Calculated properties

Formula & Space group & Case & Theory & Remark & Result \\
\hline
TaWCoAl₆ & P2, No. 3 & - & r2SCAN meta-GGA & - & a-axis length 4.779 Å; b 6.682 Å; unit-cell parameter c 4.812 Å; crystal density 7.255 g/cc; ⟨dNN⟩ 2.552 Å; β (conventional cell) 119.3 degrees \\
LuPo & P6₃/mmc, No. 194 & - & HISS & doubtful & ⟨vF⟩ 5.223 10⁵ m/s \\
FePd₂Co₂Pt₄ & Cm, No. 8 & - & PET-OMat-S (machine-learned potential) & - & average volume per atom 14.3 Å³/atom \\
MgHg₇S₄Se₄ & P3m1, No. 156 & (112̄0) biaxial strain, ε = -1.2% & DFT (PBEsol) & - & calculated energy band gap 0.00 eV \\